Calculated properties

DFT (PBEsol) predicts that CsCuO2 [Cmcm, no. 63] has a lowest ω_opt(Γ) (< 0 if imaginary) of 55.19 cm⁻¹, a lattice thermal conductivity (κxx + κyy + κzz)/3 at 300 K of 3.990 W/(m K) and an isotopically pure lattice thermal conductivity κ_pure at 300 K, averaged over x, y and z of 4.026 W/(m K). r2SCAN+D3(BJ) predicts that 4Ha-tantalum diselenide has a lowest ω_opt(Γ) (< 0 if imaginary) of 14.58 cm⁻¹. r2SCAN meta-GGA predicts that GdCuMnGe2 [I-4m2, no. 119] (under biaxial strain of -2.4% in the (100) plane) has a lowest ω_opt(Γ) (< 0 if imaginary) of 91.51 cm⁻¹. DFT (PBEsol) predicts that La3In2Ge [P-3m1, no. 164] has a lowest ω_opt(Γ) (< 0 if imaginary) of 54.35 cm⁻¹, a phonon-limited basal-plane resistivity at 300 K of 78.10 μΩ·cm, a phonon-limited resistivity along the c axis at 300 K of 52.59 μΩ·cm, an electron-phonon coupling parameter of 0.441 and a mean free path le of conduction electrons at 300 K of 4.857 nm. vdW-DF3-opt1 predicts that K2GaH5 [P4/mmm, no. 123] has a lowest ω_opt(Γ) (< 0 if imaginary) of 90.04 cm⁻¹. HSE06 hybrid DFT gives LiLuNiSn [F-43m] (+2% biaxial strain in the (001) plane) a lowest ω_opt(Γ) (< 0 if imaginary) of 134.5 cm⁻¹. HSE06 hybrid DFT predicts that Zr2In [I4/mmm] has a lowest ω_opt(Γ) (< 0 if imaginary) of 106.2 cm⁻¹. DFT (PBEsol) gives MgCuGa [I4mm, no. 107] a lowest ω_opt(Γ) (< 0 if imaginary) of 157.5 cm⁻¹. MACE-MPA-0 (machine-learned potential) gives LaCoNiAs2 [I-4m2] a lowest ω_opt(Γ) (< 0 if imaginary) of 33.67 cm⁻¹. HSE06 hybrid DFT predicts that KRbBi2S4 [C2, no. 5] has a lowest ω_opt(Γ) (< 0 if imaginary) of 47.88 cm⁻¹. r2SCAN meta-GGA predicts that Cs3RbLi2P2 [Pm, no. 6] has a lowest ω_opt(Γ) (< 0 if imaginary) of 37.05 cm⁻¹, a direction-averaged optical dielectric constant of 5.452 and a directionally averaged long-wavelength refractive index of 2.335. r2SCAN meta-GGA gives HgZn2SeTe2 [Imm2, no. 44] a lowest ω_opt(Γ) (< 0 if imaginary) of 26.93 cm⁻¹. PET-OMat-S (machine-learned potential) predicts that Mg3Mn3Se4Te2 [P3m1, no. 156] (remark: not the ground state) has a lowest ω_opt(Γ) (< 0 if imaginary) of 20.83 cm⁻¹. DFT (PBEsol) predicts that MgY3C [Pm-3m, no. 221] (uniaxially strained by +3% along [110]) has a lowest ω_opt(Γ) (< 0 if imaginary) of 75.20 cm⁻¹. rVV10 gives FeSi2 (iron disilicide) [P4/mmm, no. 123] (uniaxially strained by +1% along [001]) a lowest ω_opt(Γ) (< 0 if imaginary) of 223.2 cm⁻¹. DFT-LDA predicts that chalcopyrite zinc tin phosphide [I-42d, no. 122] (+1.6% axial strain along [001] at fixed cross-section) has a lowest ω_opt(Γ) (< 0 if imaginary) of 84.53 cm⁻¹. rVV10 gives NiO2 (nickel dioxide) [P63mc, no. 186] (under biaxial strain of +1.5% in the (0001) plane) (remark: doubtful: it relaxed to a cell whose proportions differ from the given one's by over 8%) a lowest ω_opt(Γ) (< 0 if imaginary) of 37.77 cm⁻¹. r2SCAN meta-GGA gives TiNbSb [I4/mmm, no. 139] a lowest ω_opt(Γ) (< 0 if imaginary) of 96.05 cm⁻¹. MACE-MPA-0 (machine-learned potential) predicts that Ta2MoCN2 [Pm, no. 6] (remark: doubtful: it relaxed to a cell whose proportions differ from the given one's by over 8%) has a lowest ω_opt(Γ) (< 0 if imaginary) of 73.32 cm⁻¹. r2SCAN meta-GGA predicts that BaZrAsPO8 [Cm, no. 8] (-2.4% biaxial strain in (001), no Poisson relaxation) has a lowest ω_opt(Γ) (< 0 if imaginary) of -58.39 cm⁻¹, a direction-averaged optical dielectric constant of 3.050 and a directionally averaged long-wavelength refractive index of 1.747. HISS gives Pt2Si (diplatinum silicide) [I4/mmm, no. 139] a lowest ω_opt(Γ) (< 0 if imaginary) of 146.9 cm⁻¹. DFT (PBEsol) gives Cd2Hg3STe4 [R3m, no. 160] a lowest ω_opt(Γ) (< 0 if imaginary) of 16.98 cm⁻¹. PET-OMat-S (machine-learned potential) gives BaAlZn2Ga2 [P-3m1, no. 164] a lowest ω_opt(Γ) (< 0 if imaginary) of 28.97 cm⁻¹. HSE06 hybrid DFT predicts that V4MoAl [P4/mmm, no. 123] has a lowest ω_opt(Γ) (< 0 if imaginary) of 80.16 cm⁻¹. DFT (PBEsol) predicts that LaSc5Al4 [P4/mmm, no. 123] has a lowest ω_opt(Γ) (< 0 if imaginary) of 70.55 cm⁻¹. DFT (PBEsol) gives Mg3GeS4 [I-42m, no. 121] (keeping the Mg3GeSe4 lattice) a lowest ω_opt(Γ) (< 0 if imaginary) of 107.0 cm⁻¹, a direction-averaged optical dielectric constant of 5.209, a directionally averaged long-wavelength refractive index of 2.282 and an extraordinary minus ordinary refractive index of -0.039. MACE-MPA-0 (machine-learned potential) predicts that Sc2HfAu [P4/mmm, no. 123] has a lowest ω_opt(Γ) (< 0 if imaginary) of 69.38 cm⁻¹. SevenNet-0 (machine-learned potential) predicts that ZrTi2B2 [I4/mmm] has a lowest ω_opt(Γ) (< 0 if imaginary) of 155.2 cm⁻¹. r2SCAN meta-GGA gives c-Zr3N4 [I-43d] (+2% biaxial strain in the (001) plane) a lowest ω_opt(Γ) (< 0 if imaginary) of 114.2 cm⁻¹. DFT (PBEsol) predicts that MoPtAl2 [P4/mmm, no. 123] has a lowest ω_opt(Γ) (< 0 if imaginary) of 110.5 cm⁻¹. HSE06 hybrid DFT predicts that MgHfIrAl [F-43m, no. 216] has a lowest ω_opt(Γ) (< 0 if imaginary) of 118.1 cm⁻¹. DFT (PBEsol) predicts that CoAlGe [P4/nmm, no. 129] (+2% biaxial strain in (110), no Poisson relaxation) has a lowest ω_opt(Γ) (< 0 if imaginary) of 133.6 cm⁻¹.